First-principles data

- Fe3V3Si2 (R32): r2SCAN meta-GGA atomic volume 12 Å3/atom
- AgAlSn2S4 (P21/c), In on Sn's site: derived from HSE06, and from the study of a defect (r2SCAN+rVV10, against HSE06's band edges) depth of the dopant acceptor level from the nearest band edge 0.97 eV
- Ca3SbN (P63/mmc): r2SCAN meta-GGA shear modulus 44 GPa, tensile modulus 103 GPa
- NiRh3Al5O (I-4m2): r2SCAN meta-GGA ρ_calc 6.76 g/cm^3, signed distance to the hull of all other phases (positive above) 51 meV atom⁻¹, E_coh 5.53 eV per atom, density of states at the Fermi level 0.20 per eV per atom